| Compound | Symmetry | Functional | Remark | Formation energy from the elements [eV per atom] | measured |
|---|---|---|---|---|---|
| trigonal Cd2ZnS2Te | P3m1, #156 | vdW-DF-cx | - | -0.51 | - |
| tetragonal Cu2HgSiS4 | I-42m, #121 | HSE06 | - | -0.53 | - |
| Cu3AuAg | C2/c | PBEsol | - | 0.03 | - |
| tetragonal BaRhSi3 | I4mm, #107 | LDA | - | -0.63 | - |
| rhombohedral BaPtH2 | R-3m, #166 | SCAN+rVV10 | - | -0.72 | - |
| monoclinic AlInSi2O7 | C2, #5 | SCAN | doubtful: it includes the strain energy of another functional's geometry | -2.87 | - |
| Ba2Cd6BiSb | Amm2 | r²SCAN+SOC | doubtful: it includes the strain energy of another functional's geometry | -0.50 | - |
| rhombohedral RbN3 (rubidium azide) | R-3m, #166 | WC | - | -0.33 | RbN3 (I4/mcm): formation enthalpy = -0.42 kJ/mol, or -0.0011 eV/atom (298 K) |
| rhombohedral LaScPS | R3m, #160 | PBEsol | - | -1.86 | - |
| monoclinic TiNbCo2NiAl | C2/m, #12 | r2SCAN | - | -0.27 | - |
| trigonal TiTaNbC3 | P-3m1, #164 | MS-B86bl | - | -0.72 | - |
| tetragonal HfNiAg | I4mm, #107 | BEEF-vdW | - | -0.21 | - |
| tetragonal Ca2Pd | I4/mcm, #140 | PBEsol | - | -0.50 | - |
| trigonal Ti3CuAl2 | P3m1, #156 | PET-OMAD-S (machine-learned potential) | - | -0.06 | - |
| triclinic CuAgHgGeSe3Te | P1, #1 | PBEsol | - | -0.16 | - |
| LaRhAsO | P4/nmm | LDA | - | -2.15 | - |